Calculated properties

- Sc2Ir3Ge [R-3m]: r2SCAN meta-GGA atomic volume 16 Å³ per atom
- LaIrSbO [P4/nmm]: r2SCAN meta-GGA ΔEf -1.9 eV atom⁻¹
- rhombohedral barium vanadium selenide Ba₃V₂Se₈ [R3̄m, No. 166]: r²SCAN+rVV10 compression modulus 39 GPa
- monoclinic calcium holmium antimonide Ca₃HoSb₃ [Cc, No. 9], 121Sb Mössbauer spectrum: r²SCAN+rVV10 mean IS (vs. InSb) 1.50 mm/s